Calculated properties

supported In_6 cluster on 1L SnS2 (1T polytype), unreacted with the surface / DFT (PBEsol) (remark: the same calculation in r2SCAN+rVV10 missed its lab check; a larger cell may hold a lower, longer shape; rests on an intact structure that is metastable against reacting with the surface) / total energy difference, heaped or upright configuration minus flat-lying configuration 0.47 eV
α-quartz GeO2, P dopant on a Ge site next to an Al dopant on a Ge site, charge 0, C1 symmetry, local vibrational mode: the 3rd highest of 12, mainly a stretch of O-P / r2SCAN meta-GGA / proportion of the vibrational mode's kinetic energy carried by an O neighbour 1.55 Å away from the P of the defect (greater share of 2 such neighbours) 0.62 / mode kinetic energy fraction on the defect P 0.17 / modal KE fraction (O neighbour, 1.50 Å from defect P) 0.05 / kinetic energy distribution (KED) fraction for the more weakly contributing of 2 O atoms located 1.55 Å from the defect P 0.04
clean (-111) face of ZrO2 in the monoclinic phase, C atom (in C12H10Co2O6; bonded to 3 C and Co) of reacted dicobalt hexacarbonyl tert-butylacetylene (rearranged), surface coverage 0.75 nm⁻² / r²SCAN+rVV10 (remark: other products may be lower) / minimum C–C bond length 1.42 angstrom / max. C-C bond distance 1.51 angstrom / bonded C–Co distance 2.10 angstrom / height relative to the topmost heavy atom of the surface before adsorption 3.4 angstrom
amorphous In-Ga-Zn oxide (In:Ga:Zn = 1:1:4), Zn atom (bonded to 3 O and 1 H; to 4 O without the defect; 1.67 Å from the defect) at an O vacancy with one H 3.4 Å away (charge -1; as H on metal; the missing O was bonded to 1 Ga and 2 Zn; the metals nearest to the vacant site are Zn at 1.6 Å, Zn at 1.7 Å, Zn at 2.1 Å, Zn at 2.2 Å and Zn at 3.3 Å) / r2SCAN meta-GGA (remark: such values missed their lab check; a learned potential made the glass; it may ionize in a larger cell; metals trap two of the electrons, and in HSE06 such forms are almost never as stable as charge +1; includes a lasting rearrangement of the glass) / C_Q(⁶⁷Zn) 42.0 MHz / electric field gradient asymmetry parameter 0.28
Al(CH3)3* on Al/Ni-terminated NiAl(110) bearing 1.2 pre-adsorbed 1-dimethylamino-2-propoxide (dmap) ligands per nm², 1.64 nm² cell, dmap: 1-dimethylamino-2-propoxide / optB88-vdW//rev-vdW-DF2 (remark: the same calculation in rev-vdW-DF2 missed its lab check on clean surfaces; the layer rearranges into a lower form than its reference; the search may have missed a lower arrangement of the layer) / adsorption energy, with more negative values meaning stronger binding -1.14 eV
the aqueous cleavage of the Ge-Se bond of GeH2(OH)-SeGeH3 (a cluster model of GeSe) by HCl, 3 further explicit waters, etchant at 1 mol/L, its parts already together, associative path / ωB97M-V/C-PCM//B3LYP-D4 (remark: this method missed its lab check) / activation free energy at 25 °C (largest rise from the reactants or any earlier minimum) 67.5 kJ/mol / log10 of the per-bond transition state theory rate in s⁻¹ at 25 °C with 1 M preformed etchant complex 1.0
bare Ag(111), ordered monolayer of the phosphonic acid C12H27O3P (R-PO(OH)2 → RPO3* + H2, R = dodecyl), 3.47 molecules per nm², 1 per cell / r²SCAN+rVV10 on rev-vdW-DF2 geometries (remark: not checked against measurements) / reaction energy per molecule relative to the uncoated surface and gas-phase molecules (negative = favorable) -1.11 eV / substrate workfunction (WF) before SAM deposition 4.51 eV
hydroxylated α-cristobalite SiO2(101) (single silanols, 4.9 OH/nm²), gain peak (mostly the O-H stretch of hydrogen-bonded OH bonded to Si) in the infrared difference spectrum (after less before, reacting groups only, field normal to the surface, 20 cm-1 line width) of the step O-H* + MoCl5 → O-MoCl4* + HCl, 1.6 nm² supercell / r²SCAN+rVV10 (remark: such values missed their lab check in r2SCAN+rVV10; the product may have lower forms) / ν̃_harm 3630 cm^-1